DFT results

Crystal, Symmetry, Method, Lowest zone-center optical phonon frequency (negative if imaginary) [cm⁻¹]
YSc2In2N5, C2/m, DFT-r2SCAN, 116.8
Sn₂Si₃C₂Ge₃, "Cm, no. 8", PET-OMat-S (machine-learned potential), 64.31
RuPdGeSi, "P2₁, no. 4", PET-MAD-S 1.6 (machine-learned potential), 81.98
LiFe2ZnAs2, Pmma, PET-OMat-S (machine-learned potential), 98.04
Ga₂Al₃P₄As, "Cm, no. 8", DFT-PBEsol, 86.08
Ti₃Co₂NiSi₃, "Amm2, no. 38", MACE-MPA-0 (machine-learned potential), 117.9
HfTi₂N₂O, "I4mm, no. 107", SevenNet-0 (machine-learned potential), 57.81
TiPdSi₂, "P2₁/m, no. 11", PET-OMat-S (machine-learned potential), 81.99